Within GGA-PBE, ordered Sn1.5Ge0.5C (I-4m2) ([110] axis strained uniaxially by +0.75%) is found to have a V/N of 20.3 Å3/atom. InAg (C2/m) (+1.5% equibiaxial strain in (001)) was studied in DFT-LDA, where its V/N equals 20.0 Å3/atom. Within GGA-PBE, MoFeNi2 (P4/mmm) is found to have a V/N of 12.3 Å3/atom. Within GGA-PBE, Ga2InAs3 (Imm2) is found to have a V/N of 25.6 Å3/atom.